First-principles data

Formula, Space group, Method, Result
TlMo3Se3, P63/m, r2SCAN meta-GGA, reflectance at a wavelength of 450 nm 44 %; reflectance at a wavelength of 550 nm 45 %; reflectance at a wavelength of 633 nm 39 %; reflectance at a wavelength of 650 nm 39 %
Ga4Ru4Y3, Immm, r2SCAN meta-GGA, per-atom electron population of the occupied Ga(4p) states 2.1; DOS-weighted average of E − EF over occupied Ga 4p states -2.64 eV
Cr4Sc2Si5, Ibam, r2SCAN meta-GGA, electronic density of states at the Fermi level N(EF) 0.51 per eV per atom
Pd2Sb4Sr3, C2/m, r2SCAN+rVV10, per-atom electron population of the occupied Pd(4d) states 9.5; DOS-weighted average of E − EF over occupied Pd 4d states -3.12 eV; per-atom electron population of the occupied Sb(5s) states 1.7; DOS-weighted average of E − EF over occupied Sb 5s states -9.55 eV; per-atom electron population of the occupied Sb(5p) states 4.0; DOS-weighted average of E − EF over occupied Sb 5p states -2.88 eV
Sc6Cu2In, Immm, r2SCAN meta-GGA, magnetic moment 0.09 μB per atom
La3Rh2, R-3c, r2SCAN meta-GGA, calculated VBM–CBM gap 0.00 eV
ordered Hf0.5Zr0.5AuGa, P-6m2, r2SCAN meta-GGA, σ_abs/V for a small spherical nanoparticle in water at λ = 400–700 nm 11 μm²/μm³; σ_abs/V for a small spherical nanoparticle in water at λ = 700–1350 nm 3.3 μm²/μm³
BaPd6Ga12, R-3m, r2SCAN meta-GGA, plasma energy ħω_p 2.66 eV; rms electron group velocity at EF 4.28 ×10⁵ m/s; product of resistivity and mean free path 32.1 ×10⁻¹⁶ Ω m²; minimum plasma frequency 2.55 eV; largest principal plasma frequency 2.87 eV; resistivity–mean free path product along the best axis 27.9 ×10⁻¹⁶ Ω m²
Ti2SnO6, P-31m, r2SCAN + SOC, r2SCAN gap with SOC 2.40 eV
La2Mg5Y, I4/mmm, r2SCAN meta-GGA, incompressibility 37 GPa
CrCmOS2, C2/m, r2SCAN shifted to the HSE06 gap, calculated offset of the absorption onset above the band gap 0.94 eV; direct optical absorption onset E_onset at 10 μm⁻¹ 2.51 eV; direct absorption coefficient at 589 nm 0.14 per μm; limiting efficiency of a 0.5-micrometre-thick solar cell based on the direct absorption spectrum 9.6 %
In6LaY2, P6/mmm, r2SCAN meta-GGA, per-atom electron population of the occupied In(5s) states 1.0; DOS-weighted average of E − EF over occupied In 5s states -6.18 eV; per-atom electron population of the occupied In(5p) states 2.1; DOS-weighted average of E − EF over occupied In 5p states -2.83 eV
Ca2Pd3Au4, Fmmm, HSE06 hybrid DFT, calculated VBM–CBM gap 0.00 eV
C12H12Cl4N2Pd, P-1, r2SCAN+rVV10 shifted to the HSE06 gap, long-wavelength refractive index 1.99; optical permittivity ε_opt 3.98; refractive index n (λ = 589 nm) 2.18; birefringence in the long-wavelength limit 0.547; double refraction for 589 nm light 0.721; direct optical absorption onset E_onset at 1 μm⁻¹ 2.40 eV
TiTaNb14, Cmmm, r2SCAN meta-GGA, bulk resistivity times mean free path along the axis where the product is largest 8.09 ×10⁻¹⁶ Ω m²
CaMgPt2Al, I-4m2, r2SCAN meta-GGA, imaginary part of the interband dielectric function at 3 eV 9.0; imaginary part of the interband dielectric function at 5 eV 4.3